Simulation summary

transition-state theory on optB88-vdW//r2SCAN+rVV10 (no better than guessing on published processes) run on amorphous WO3 with 4.1 OH per nm² (a model of tungsten's native oxide) versus methylated amorphous SiO2 (a model of SiOCH), with 2.8 Si-CH3 and 1.4 OH per nm², initial uptake of bis(ethylcyclopentadienyl)ruthenium with no inhibitor, precursor at 10 Pa (remark: r2SCAN+rVV10 missed its lab check on sticking probabilities; first steps on ideal surfaces, not a film's selectivity; one patch of a glass that a learned potential made; the slab may have a lower form; this approach missed its lab check on selectivity; uptake on SiOCH may be too high; uptake on oxidised W may be too low) finished: log10 of the uptake rate on oxidised W over that on SiOCH (250 °C) = 9.1, log10 of the uptake rate on oxidised W over that on SiOCH (350 °C) = 7.7